Computed values

| compound | case | functional | remark | lower limit of log10 of the uptake rate on Pt(111) over that on SiO2 (150 °C) | lower limit of log10 of the uptake rate on Pt(111) over that on SiO2 (250 °C) | lower limit of log10 of the uptake rate on Pt(111) over that on SiO2 (350 °C) | upper limit of log10 of the uptake rate on Pt(111) over that on SiO2 (150 °C) | upper limit of log10 of the uptake rate on Pt(111) over that on SiO2 (250 °C) | upper limit of log10 of the uptake rate on Pt(111) over that on SiO2 (350 °C) |
|---|---|---|---|---|---|---|---|---|---|
| bare Pt(111) surface relative to amorphous SiO2 with 4.1 OH nm⁻² | initial uptake of tricarbonyl(trimethylenemethane)ruthenium after the inhibitor trimethoxy(propyl)silane (100 Pa; a full layer wherever it stays), precursor pressure at the surface 10 Pa | transition-state theory on rev-vdW-DF2//r2SCAN+rVV10 (no better than guessing on published processes) | this method missed its lab check on sticking probabilities; first steps on ideal surfaces, not a film's selectivity; one patch of a glass that a learned potential made; the limits are for a further step that takes 1 s or no time; the reference surface relaxed to a lower form; the slab has a lower form; this approach missed its lab check on selectivity; uptake on Pt(111) is rough | -4.9 | 7.9 | 7.5 | 6.7 | 10.3 | 11.6 |